{"formula": "(101)-oriented alpha-cristobalite SiO2 with 4.9 Q3 Si-OH surface sites per nm²", "case": "band of the antisymmetric Ru-C stretch of CH bonded to two C and Ru (mixed with the skeletal bend at CH bonded to two C and Ru; one mode per cell) at the reacting site before the step O-Ru(C5H5)* + H2O → O-Ru(OH)* + CpH (earlier: RuCp2 binds at O-H and loses Cp as CpH), simulation cell of 1.6 nm²", "xc": "DFT (PBEsol)", "remark": "not checked against measurements; rough, from few k-points", "infrared intensity (per cell, summed over both in-plane directions) [km/mol]": 4.4}
{"formula": "pristine Ru(0001)", "case": "band of the umbrella of CH3 bonded to O (one mode per cell) at the reacting site before the step OMe* → O* + CH3* (earlier: OMe is adsorbed alone), simulation cell of 1.0 nm²", "xc": "r²SCAN+rVV10", "remark": "not checked against measurements", "infrared intensity (per cell, field normal to the surface) [km/mol]": 0.6}
{"formula": "hydroxylated h-La2O3(0001) (10.0 OH nm⁻²)", "case": "band of the bend of OH bonded to three La (the highest in wavenumber of 4 such; one mode per cell) at the reacting site before the step O-H* + O-HfCl3* → (O)2HfCl2* + HCl (earlier: HfCl4 binds at O-H and loses Cl as HCl), simulation cell of 1.2 nm²", "xc": "DFT (PBEsol)", "remark": "not checked against measurements; one of several forms of this termination; rough, from few k-points", "infrared intensity (per cell, summed over both in-plane directions) [km/mol]": 130}
{"formula": "pristine Mo(110)", "case": "band of the antisymmetric C-H stretch of CH3 bonded to C (6 modes per cell) at the reacting site after the step SiH3(NiPr2) → SiH3* + NiPr2*, simulation cell of 1.1 nm²", "xc": "rev-vdW-DF2", "remark": "not checked against measurements; the product may have lower forms", "infrared intensity (per cell, field normal to the surface) [km/mol]": 15}